Computed values

[Boltzmann equation in r2SCAN, with Li's mass set to 1] Li4Ca2MgSi2N6 (C2/m), temperature: 300, mass of: Li, mass: 1.0: relative coherence contribution to the lattice thermal conductivity at 300 K (BTE, r2SCAN, one element's mass changed) = 3.00 %, relative weight of four-phonon processes in the scattering of heat-conducting phonons at 300 K after changing the mass of one atomic species (r2SCAN Boltzmann transport) = 8.0 %, phonon mean free path at 50% cumulative lattice thermal conductivity at 300 K (BTE, r2SCAN, one element's mass changed) = 39.9 nm, lattice thermal conductivity along the a axis at 300 K from the Boltzmann transport equation in r2SCAN with the atomic mass of one element changed = 12.73 W/mK, b-axis lattice thermal conductivity at 300 K (BTE, r2SCAN) with the atomic mass of one element changed = 10.40 W/mK, r²SCAN Boltzmann transport lattice thermal conductivity κ_lat along c at 300 K with an artificial mass for one element = 12.03 W/mK
[r2SCAN, from the Fermi surface] ZrTaC2 (R-3m): average plasma frequency ωp = 6.24 eV
[r²SCAN] YMoC2 (Pnma): intermediate-to-maximum principal plasma frequency ratio = 0.84, flat-surface solar absorptance = 49 %, T_vis (daylight, 10 nm thick film) = 27 %, −ε1/ε2 at 633 nm = 0.00, reflectance at 633 nm = 49 %, difference in %R between polarizations (λ = 633 nm) = 9 points
[r2SCAN+rVV10] YCuTe2 (P2/m): lattice contribution to the thermal conductivity along a at 300 K (Boltzmann transport, r2SCAN functional) = 1.43 W/mK, r2SCAN lattice thermal conductivity κL in the b direction at 300 K from the phonon Boltzmann equation = 2.86 W/mK, lattice thermal conductivity κL in the c direction at 300 K from the phonon BTE with the r2SCAN functional = 2.00 W/mK, phonon mean free path at 50% cumulative lattice thermal conductivity at 300 K (BTE, r2SCAN) = 37.2 nm, mean κ_lat at 300 K with no phonon–isotope scattering (r2SCAN phonon BTE) = 2.11 W/mK, τ_4ph⁻¹/τ_tot⁻¹ for heat-carrying modes (r2SCAN-BTE, T = 300 K) = 21.5 %